Compound  Symmetry  Functional  Result
InSiSe$_3$  P$\bar{3}$1m  HSE06+D3  formation energy -0.60 eV per atom
Lu$_2$Te$_3$  Fddd  r2SCAN+D4  volume 32.8 Å³ per atom